First-principles data

Q: What does CAM-B3LYP give for the indium gallium nitride InGa3N4 in #160?
A: The atomic volume is 12 Å3/atom.

Q: What does MACE-MPA-0 (machine-learned potential) give for Zn2SnGePAs3 in P1?
A: The ΔHf is -0.2 eV atom⁻¹.